formula  symmetry  system  functional  result  experiment
KI  Fm-3m  -  GGA-PBE  average ε∞ 2.810; zero-frequency electronic refractive index (directional average) 1.676; optical birefringence (extraordinary minus ordinary) 0.000  electronic permittivity = 2.69 (rock-salt, square of optical refractive index), refractive index = 1.6201 (at 10020 nm, 298 K)
CdBiSe2Cl  -  freestanding sheet  GGA-PBE  E_vac − E_CBM 4.9 eV  -
Sr2Mn2O5  #123  ferromagnetic  GGA-PBE  net magnetization 0.8 Bohr magnetons per atom  -
TiSe2  -  freestanding sheet, +2% equibiaxial in-plane strain  PET-OMAD-S (machine-learned potential)  E_strained − E_unstrained 5.657 meV atom⁻¹; average in-plane stress σ2D (+ tensile, − compressive) 1.267 N/m  -